{"compound": "Nb6Co16Si7", "space_group": "Fm-3m", "method": "DFT-r2SCAN", "formation energy per atom [eV/atom]": -0.47}
{"compound": "trigonal Ge2 Mg1 Rh2 Y1", "space_group": "P-3m1", "method": "DFT-r2SCAN", "formation energy per atom [eV/atom]": -0.83}
{"compound": "K2PtH6", "space_group": "Fm-3m", "method": "DFT-r2SCAN", "Pugh's ratio B/G": 1.83, "longitudinal sound velocity [km/s]": 3.02, "transverse elastic wave velocity vt [km/s]": 1.70, "mean sound speed [km/s]": 1.89, "Debye temperature θD [K]": 229, "amorphous limit of the lattice thermal conductivity [W/(m·K)]": 0.59}
{"compound": "Ca3Sb4", "space_group": "Cmcm", "method": "r²SCAN+rVV10", "density of states at the Fermi energy [per eV per atom]": 0.39}
{"compound": "orthorhombic Au1 Ge4 K3", "space_group": "Pmmn", "method": "DFT-HSE06", "calculated Eg^dir [eV]": 1.32, "calculated fundamental gap including spin–orbit effects [eV]": 1.13, "calculated spin-orbit-corrected direct band-gap energy [eV]": 1.26}
{"compound": "tetragonal Al1 In3 Sr2 Zn4", "space_group": "P-4m2", "method": "DFT-r2SCAN", "ρ × λ (worst axis) [×10⁻¹⁶ Ω m²]": 18.6}
{"compound": "monoclinic Al1 Ba2 Pt2", "space_group": "C2/c", "method": "DFT-r2SCAN", "reflectivity (450 nm) [%]": 43, "reflectivity (550 nm) [%]": 53, "reflectivity (633 nm) [%]": 58, "reflectivity (650 nm) [%]": 58}
{"compound": "monoclinic Br4 Sr1 Tl2", "space_group": "C2/m", "method": "r²SCAN+rVV10", "energy spacing of the two uppermost valence bands [eV]": 0.08}
{"compound": "orthorhombic Au1 Pu1 Rb1 S3", "space_group": "Cmcm", "method": "r²SCAN+rVV10", "formation energy per atom [eV/atom]": -1.37}
{"compound": "rhombohedral Ag1 La6 Te8", "space_group": "R-3", "method": "r²SCAN+rVV10", "ρ × λ (worst axis) [×10⁻¹⁶ Ω m²]": 65.5, "spin polarization of the current [%]": 3}
{"compound": "SrCa4Cu2N4", "space_group": "P4/ncc", "method": "DFT-r2SCAN", "calculated Eg^dir [eV]": 0.52}
{"compound": "monoclinic Bi2 O6 Sn1 Zn1", "space_group": "P2_1/c", "method": "DFT-r2SCAN", "5s-projected electron count per Sn site in the occupied bands": 0.6, "occupied Sn 5s band center relative to the valence band maximum [eV]": -6.81, "5p-projected electron count per Sn site in the occupied bands": 0.9, "occupied Sn 5p band center relative to the valence band maximum [eV]": -4.40, "2p-projected electron count per O site in the occupied bands": 5.1, "occupied O 2p band center relative to the valence band maximum [eV]": -2.71}
{"compound": "CaC18", "space_group": "P-62m", "method": "r²SCAN+rVV10", "average partial charge on calcium by Bader partitioning [e]": 1.31, "average partial charge on carbon by Bader partitioning [e]": -0.07}
{"compound": "orthorhombic Bi2 Pd8 Sn1", "space_group": "Immm", "method": "DFT-r2SCAN", "V/N [A^3/atom]": 17.7}
{"compound": "trigonal Cu3 Ni1 Si2 Sr2", "space_group": "P3m1", "method": "DFT-r2SCAN", "lightness in the CIE L*a*b* color space": 77, "CIELAB a* (+ red, − green)": -1, "b* value": 9, "C*ab": 9}
{"compound": "tetragonal Ni3 Ru1 Ti4", "space_group": "P4/mmm", "method": "DFT-r2SCAN", "elastic stiffness constant C11 [GPa]": 264, "elastic stiffness constant C12 [GPa]": 126, "elastic stiffness constant C13 [GPa]": 155, "elastic stiffness constant C33 [GPa]": 234, "elastic stiffness constant C44 [GPa]": 71.7, "elastic stiffness constant C66 [GPa]": 24.6}
{"compound": "tetragonal As1 Ge3 La2 Pt4", "space_group": "P-4m2", "method": "DFT-r2SCAN", "mean Bader basin volume V_Bader of La [Å³]": 21.0, "mean Bader basin volume V_Bader of Pt [Å³]": 22.5, "mean Bader basin volume V_Bader of Ge [Å³]": 15.6, "mean Bader basin volume V_Bader of As [Å³]": 17.2}
{"compound": "C13H6F4I2N2S", "space_group": "P-1", "method": "r²SCAN+rVV10", "formation energy per atom [eV/atom]": -0.24}
{"compound": "monoclinic C7H5Cl3O", "space_group": "P2_1/c", "method": "r²SCAN+rVV10", "NN C–H separation [Å]": 1.08, "NN C–O separation [Å]": 1.35, "shortest C–C distance [Å]": 1.39, "NN C–Cl separation [Å]": 1.72}
{"compound": "tetragonal Ca1 Pd9 Sb2", "space_group": "P4/mmm", "method": "DFT-r2SCAN", "reflectivity (450 nm) [%]": 60, "reflectivity (550 nm) [%]": 61, "reflectivity (633 nm) [%]": 61, "reflectivity (650 nm) [%]": 62}
{"compound": "phenakite-type Li2MoO4", "method": "DFT-HSE06", "calculated Eg^dir [eV]": 5.99, "calculated fundamental gap including spin–orbit effects [eV]": 5.94}
{"compound": "hexagonal Am1 H3 O3", "space_group": "P6_3/m", "method": "DFT-r2SCAN", "electron mass parallel to the c-axis [m₀]": 34}
{"compound": "monoclinic CsFeH3CP2O10", "space_group": "P2_1/c", "method": "r²SCAN+U+rVV10", "highest spin moment in any atom-centred sphere [Bohr magnetons]": 4.01, "energy difference E_non-AM − EAM between the most stable non-altermagnetic and altermagnetic orders [meV per magnetic atom]": -12}
{"compound": "monoclinic As1 Ba2 F7", "space_group": "C2/c", "method": "DFT-r2SCAN", "2p-projected electron count per F site in the occupied bands": 5.7, "occupied F 2p band center relative to the valence band maximum [eV]": -2.66}
{"compound": "tetragonal Nb1 Ni8", "space_group": "I4/mmm", "method": "DFT-r2SCAN", "average partial charge on niobium by Bader partitioning [e]": 1.30, "average partial charge on nickel by Bader partitioning [e]": -0.16}
{"compound": "tetragonal Co2 Fe1", "space_group": "I4/mmm", "method": "DFT-r2SCAN", "V/N [A^3/atom]": 11.2}
{"compound": "TiNi5As", "space_group": "P4/mmm", "method": "DFT-r2SCAN", "G [GPa]": 66.8, "Young's modulus [GPa]": 179, "ν": 0.34, "ρ_calc [g cm⁻³]": 8.08, "inverse volume compressibility [GPa]": 187, "elastic anisotropy (universal index)": 0.58}
{"compound": "tetragonal Ga1 In1 K2 O4", "space_group": "I-4", "method": "DFT-r2SCAN", "effective mass of holes in the a–b plane [m₀]": 4.0, "hole effective mass along the c axis [m₀]": 1.6}
{"compound": "tetragonal Ag1 Al1 S4 Zn2", "space_group": "I-42m", "method": "DFT-r2SCAN", "average partial charge on silver by Bader partitioning [e]": 0.41, "average partial charge on zinc by Bader partitioning [e]": 0.98, "average partial charge on aluminum by Bader partitioning [e]": 2.35, "average partial charge on sulfur by Bader partitioning [e]": -1.18}
{"compound": "cubic CaTiO3", "space_group": "Pm-3m", "method": "DFT-r2SCAN", "Pugh's ratio B/G": 1.67, "longitudinal sound velocity [km/s]": 9.42, "transverse elastic wave velocity vt [km/s]": 5.43, "mean sound speed [km/s]": 6.03, "Debye temperature θD [K]": 797, "amorphous limit of the lattice thermal conductivity [W/(m·K)]": 2.2, "observed": "CaTiO3 (Pnma): Debye temperature 750 K; CaTiO3 (orthorhombic, Pnma): longitudinal speed of sound 8.84 km/s (polycrystal); CaTiO3 (perovskite, Pnma): transverse speed of sound 5.07 km/s (isotropic aggregate value)"}
{"compound": "orthorhombic C4H6ClLiN2", "space_group": "Pca2_1", "method": "r²SCAN+rVV10", "conduction-band density-of-states effective mass [m₀]": 3.6, "CB effective density of states at room temperature [per cm³]": 1.7e+20, "CB1–CB2 separation [eV]": 0.01, "hole effective mass [m₀]": 3.0, "hole density-of-states effective mass [m₀]": 7.3, "hole effective density of states (Nv) at room temperature [per cm³]": 5e+20}
{"compound": "tetragonal Mg1 Pt2 Rh1", "space_group": "P4/mmm", "method": "DFT-r2SCAN", "density of states at the Fermi energy including spin-orbit interaction [per eV per atom]": 0.65, "cohesive energy with SOC [eV/atom]": 4.81}